Calculated properties

Cu₃LaLi₄F₁₂ [Im3̄] was studied in r2SCAN+U, where its mean atomic volume equals 10.2 Å³ per atom.
Within r2SCAN+rVV10, Cu₂Mg₂Ca₃Sb₄ [P3̄m1] is found to have a ΔHf of -0.81 eV/atom.
Ta₃Ge₂ [P4/mbm] was studied in r2SCAN (remark: metallic, and in good metals electrons carry most of the heat), where its Pugh's ratio B/G equals 2.11, its longitudinal acoustic velocity equals 4.91 km/s, its S-wave velocity VS equals 2.64 km/s, its mean sound velocity vm equals 2.95 km/s, its TD equals 345 K and its minimum lattice thermal conductivity κ_min equals 0.88 W m-1 K-1.
Hf₆C₃O₂N [C2/m] was studied in r2SCAN, where its spectral extent of optical hyperbolicity equals 0.00 eV and its mean imaginary part of the interband dielectric function from 800 to 2500 nm equals 37.
CsSi (cesium monosilicide) [I4₁/acd] was studied in r2SCAN shifted to the HSE06 gap, where its index of refraction at 589 nm for light polarized perpendicular to the c-axis equals 3.39 and its refractive index at 589 nm for light polarized along c equals 3.15.
Within r2SCAN, Sn₆FeSc₂ [Cmmm] is found to have a ρ × λ (worst axis) of 38.2 ×10⁻¹⁶ Ω m².
Zn₆NiSr₂ [P3̄m1] was studied in r2SCAN, where its optical reflectivity R at 450 nm equals 67 %, its optical reflectivity R at 550 nm equals 67 %, its optical reflectivity R at 633 nm equals 71 % and its optical reflectivity R at 650 nm equals 71 %.
Al₄RuSc₅ [P4/mmm] was studied in r2SCAN, where its Drude plasma frequency equals 3.19 eV, its RMS Fermi velocity equals 4.44 ×10⁵ m/s, its ρλ equals 22.9 ×10⁻¹⁶ Ω m², its smallest intraband plasma frequency equals 2.99 eV, its maximum plasma energy ħω_p equals 3.28 eV and its product of resistivity and electron mean free path along the most favourable axis equals 21.7 ×10⁻¹⁶ Ω m².